BaAgAs (P63/mmc), (10-13) surface by r²SCAN+rVV10 -> surface energy per unit area 0.9 J m⁻²
KSiC<sub>11</sub>NF<sub>6</sub> (Pm, No. 6) by r²SCAN+rVV10 -> ΔH<sub>f</sub> -1.3 eV atom⁻¹
AlSn3Sb3 (R3m) by r²SCAN+rVV10 -> ΔH<sub>f</sub> 0.0 eV atom⁻¹
PtInS<sub>4</sub> (P-3, No. 147) by r²SCAN+rVV10 -> theoretical bandgap 0.1 eV
Mn<sub>2</sub>BiSb (Pnma, No. 62) by r2SCAN -> ΔH<sub>f</sub> -0.1 eV atom⁻¹
Ni4Pd3Cu (R-3m) by r2SCAN -> crystallographic density D<sub>x</sub> 10.15 g/cm³, energy relative to the most stable decomposition products 88 meV/atom, cohesive energy 4.30 eV atom⁻¹, density of states at the Fermi level 0.71 per eV per atom
LiMnPt (P4/mmm, No. 123) by r2SCAN -> ΔH<sub>f</sub> -0.5 eV atom⁻¹
ScCrSi (P4/nmm, No. 129) by r2SCAN -> maximum atomic magnetic moment μ<sub>max</sub> 2.97 μ_B, μ<sub>0M</sub> 0.00 T, absolute value of the spin polarization at E<sub>F</sub> 0.00 %, energy gain of the FM state over the most stable alternative spin configuration -434 meV per magnetic atom
NaSrNbVO<sub>6</sub>(102) surface (P2<sub>1</sub>, No. 4) by r2SCAN -> surface energy per unit area 0.9 J m⁻²
CuFeRh<sub>2</sub>O<sub>5</sub> (P-6m2, No. 187) by r²SCAN+U+rVV10 (remark: the magnetic order is undecided) -> total magnetic moment per atom 0.0 Bohr magnetons per atom
Sb2SiSe5 (P-1) by r²SCAN+rVV10 -> theoretical bandgap 1.6 eV
Bi<sub>2</sub>CoTe<sub>5</sub> (P1, No. 1) by r²SCAN+rVV10 -> crystallographic density D<sub>x</sub> 7.52 g/cm³, energy relative to the most stable decomposition products 38 meV/atom, cohesive energy 3.03 eV atom⁻¹, density of states at the Fermi level 0.15 per eV per atom
Ta<sub>3</sub>Pt<sub>4</sub>C (P4mm, No. 99) by r2SCAN -> mean atomic volume 15 Å^3/atom
Sr<sub>3</sub>ScInSb<sub>4</sub> (P2<sub>1</sub>2<sub>1</sub>2<sub>1</sub>, No. 19) by r2SCAN -> ΔH<sub>f</sub> -1.0 eV atom⁻¹
Mo<sub>2</sub>CoSn (Pmmm, No. 47) by r2SCAN (remark: the magnetic order is undecided) -> maximum atomic magnetic moment μ<sub>max</sub> 1.41 μ_B, μ<sub>0M</sub> 0.00 T, absolute value of the spin polarization at E<sub>F</sub> 0.00 %
Co<sub>4</sub>Pd<sub>12</sub>S<sub>7</sub>(100) surface (I-43m, No. 217) by r2SCAN -> surface energy per unit area 1.2 J m⁻²